Task: estimate the DFT-PBEsol result for YPdGa₂(010) surface (space group No. 63) (film 10.0 angstroms in thickness).
Answer: density of states within about 0.2 eV of the Fermi level 0.522 states/eV per atom

Q: What does hybrid DFT (HSE06) give for aluminum-site silicon (Si_Al) in Ca₂MnAlO₅ (space group No. 8) (1-in-4 replacement)?
A: The net spin moment of the cell is 17 μB and the largest spin moment on one atom is 3.718 μB.